Computed values

We ran PET-MAD-S 1.6 (machine-learned potential) on KCd$_{2}$Zn$_{2}$As$_{3}$ (potassium cadmium zinc arsenide) (R$\bar{3}$m) and found that its enthalpy of formation is -0.4 eV atom⁻¹.
When a (010)-cut slab of Co$_{2}$Ni$_{3}$As$_{2}$ (cobalt nickel arsenide) (about 11 Å thick (on the ordered crystal's own axes)) is calculated with N12, the calculated band gap is 0.0 eV.
We ran r2SCAN+D3(BJ)-ATM+SOC on the (100) surface of Y2Sb (I4/mmm) (4.4 Å film) and found that its mean density of states in a window of roughly ±0.2 eV centred on E$_{F}$ is 1.512 states/eV per atom.
When a magnesium substitutional on scandium (site 2 of 3) in intermetallic Sc$_{5}$PtAu$_{4}$ (P4/mmm) (1 in 20) is calculated with DFT-PBEsol, the mean density of states in a window of roughly ±0.4 eV centred on E$_{F}$ is 0.762 states/eV per atom.
We ran DFT-PBEsol on Sn substituting for Ti in Ti2VO5 (C2/c) (1 in 8) (remark: doubtful: it relaxed to a cell whose proportions differ from the given one's by over 8%) and found that its net μ$_{spin}$ per cell is 10.04 μB and its largest local spin magnetic moment μ$_{spin}$ is 1.632 μB.
We ran DFT-PBEsol on a (110) film of Sr2PdCuAs4 (about 8 Å thick (on the ordered crystal's own axes), with Co for the outermost Pd) and found that its calculated band gap is 0.0 eV.
When a (100) slab of intermetallic V$_{5}$Ru$_{2}$ (C2/m) (13.9 Å film) is calculated with r2SCAN+SOC, the mean density of states in a window of roughly ±0.2 eV centred on E$_{F}$ is 0.871 states/eV per atom.
Experimentally, La2W3O12 (C2/c) has a formation enthalpy of -4540 kJ/mol. We ran LAK on La$_{2}$W$_{3}$O$_{12}$ (lanthanum tungsten oxide) (C2/c) (remark: doubtful: it includes the strain energy of another functional's geometry) and found that its enthalpy of formation is -3.0 eV atom⁻¹.
When an indium substitutional on lead (site 2 of 3) in MgPb$_{3}$SnS$_{5}$ (magnesium lead tin sulfide) (Cm) (1 in 9) is calculated with DFT-r2SCAN, the lattice parameter a is 13.74 Å, the lattice parameter b is 4.047 Å, the lattice parameter c is 10.17 Å, the average of the 6 shortest interatomic distances from the doping site is 2.867 Å and the change in average atomic volume is -1.295 %.
We ran DFT-r2SCAN on substitutional lanthanum (12-fold site) in W (Pm$\bar{3}$n) (6.25% La) and found that its mean density of states in a window of roughly ±0.4 eV centred on E$_{F}$ is 0.639 states/eV per atom.
We ran r2SCAN+D3(BJ) on As substituting for S in 2H-SnS2 (P-3m1) (1 in 18) and found that its energy of substitution is 2.3 eV.
When a nickel substitutional on gold (site 1 of 2) in intermetallic Au$_{3}$Ag$_{12}$Cu (P4/mmm) (1 in 6) is calculated with SevenNet-l3i5 (machine-learned potential), the energy of substitution is 1.0 eV.
We ran AM05 on intermetallic Sc$_{2}$TiGa$_{9}$ (P4/mmm) and found that its mean density of states in a window of roughly ±0.4 eV centred on E$_{F}$ is 0.410 states/eV per atom.
We ran DFT-r2SCAN on the (110) surface of IrPdCuGa (F-43m) (10.6 Å film) and found that its work function is 4.9 eV.
When a (101)-cut slab of intermetallic RhAuIn$_{4}$ (about 7 Å thick ({111} on the underlying cubic axes)) is calculated with DFT-HSE06, the calculated band gap is 0.0 eV.
We ran PET-OMat-S (machine-learned potential) on a neutral Zr vacancy (site 2 of 3) in Zr3TaWC5 (Cm) (30-atom cell, from the pure elements) and found that its formation energy E$_{f}$ is 8.0 eV.
When a sheet of Hf3TiSe8 is calculated with HISS, the IP is 6.3 eV.
When a selenium substitutional on fluorine (2-fold site) in Rb$_{2}$CrF$_{5}$ (rubidium chromium fluoride) (P4/mmm) (1 in 20) is calculated with DFT-PBEsol (remark: doubtful), the net μ$_{spin}$ per cell is 0.266 μB and the largest local spin magnetic moment μ$_{spin}$ is 2.454 μB.
When a neutral chlorine monovacancy (site 2 of 2) in KNa$_{2}$LaCl$_{6}$ (potassium sodium lanthanum chloride) (R3) (30-atom cell, from the pure elements) is calculated with DFT-r2SCAN, the formation energy E$_{f}$ is 4.7 eV.
When the (11-20) surface of BaSrZn2SiSn (P3m1) (4.4 Å film) is calculated with DFT-r2SCAN, the mean nearest-neighbour distance is 2.685 Å, the film thickness measured between the outermost atomic centers is 2.708 Å and the shortest nearest-neighbor distance is 2.302 Å.
When CaMg$_{3}$F$_{8}$ (calcium magnesium fluoride) (Immm) is calculated with PBE0, the arithmetic mean of the Voigt and Reuss shear moduli is 39.90 GPa, the E$_{VRH}$ is 104.1 GPa, the mixing enthalpy with respect to P42/mnm MgF$_{2}$ and P42/mnm CaF$_{2}$ is 32.09 meV/atom, the VRH Poisson's ratio is 0.304, the polycrystalline longitudinal sound velocity is 6.870 km/s and the transverse elastic wave velocity in the polycrystal is 3.644 km/s.
When a (10$\bar{1}$0) slab of Rb$_{2}$LiTiCl$_{6}$ (rubidium lithium titanium chloride) (P$\bar{3}$m1) (6.0 Å film) is calculated with HSE12s, the conduction band minimum below the vacuum level is 2.4 eV.
We ran r2SCAN+SOC on a (100) slab of MgLaRhSi$_{2}$ (magnesium lanthanum rhodium silicide) (I$\bar{4}$m2) (10.3 Å film) (remark: doubtful: it includes the strain energy of another functional's geometry) and found that its surface energy σ is 1.5 J/m^2.
When a (11$\bar{2}$0) slab of Ba$_{2}$CaBiO$_{6}$ (barium calcium bismuth oxide) (R$\bar{3}$) (9.2 Å film) is calculated with DFT-PBEsol, the surface energy σ is 0.9 J/m^2.